DFT results

At the r2SCAN ΔSCF on r2SCAN+rVV10 geometries level, a P atom (bonded to 3 O and C) of intact adsorbed BuPO3H2 on amorphous Al<sub>2</sub>O<sub>3</sub> surface at a coverage of 7.2 OH per nm² (surface coverage 0.45 nm⁻²) (remark: its lab check passed, but had no case like this; one small patch, and a learned potential made the glass; the surface is metastable, as it has a lower form) shows a core-level P 2p3/2 binding energy (from the vacuum level of the adsorbate-free surface, calibrated to one measured line) of 139.19 eV.
According to HSE06 ΔSCF on r2SCAN+rVV10 geometries, a P atom (bonded to 3 H, and to Zr of the surface) of intact adsorbed PH3 on pristine monoclinic ZrO<sub>2</sub>(-111) (surface coverage 0.75 nm⁻²) (remark: its lab check passed, but had no case like this) has a core-level P 2p3/2 binding energy (from the vacuum level of the adsorbate-free surface, calibrated to one measured line) of 136.59 eV.
According to HSE06 ΔSCF on r2SCAN+rVV10 geometries, a surface P atom (bonded to 3 In, and to F of the adsorbate; 0.5 Å below the adsorbate-free surface's top heavy atom) beside reacted SF6 (split into F3S (with no bond to the surface), 2 × F (on In) and F (on P)) on pristine InP (110) facet (surface coverage 0.68 nm⁻²) (remark: its lab check passed, but had no case like this; other products may be lower) has a core-level P 2p3/2 binding energy (from the vacuum level of the adsorbate-free surface, calibrated to one measured line) of 135.25 eV and a core-level P 2p3/2 binding-energy shift (relative to the substrate's own line) of 1.91 eV.
At the r2SCAN ΔSCF on HSE06 geometries level, an added P atom (bonded to 3 Si at 2.29 to 2.31 Å; 0.6 Å into the Si from the interface) at a Si dangling bond (backed by three Si, a model of the Pb1 centre) with P in place of the Si (charge 0; 0.6 Å into the Si from the interface) in a stack of (001)Si/SiO<sub>2</sub> structure (remark: atoms' shifts narrowly missed their lab check; one small model of the interface) shows a core-level P 2p3/2 binding energy (from the valence band maximum of Si, calibrated to one measured line) of 128.65 eV.